First-principles data

[Cu(OH)4]2- (solvent: water) (square planar, doublet) was studied in B3LYP-D4/C-PCM with no outer waters, where its d(Cu–OH) equals 1.973 Å.
the aqueous [Cu(OH)2(H2O)3] complex (square pyramidal, doublet) was studied in B3LYP-D4/C-PCM with no outer waters, where its d(Cu–OH) equals 1.900 Å, its d_min(Cu–OH2) equals 2.128 Å and its maximum Cu–O(water) bond length equals 2.382 Å.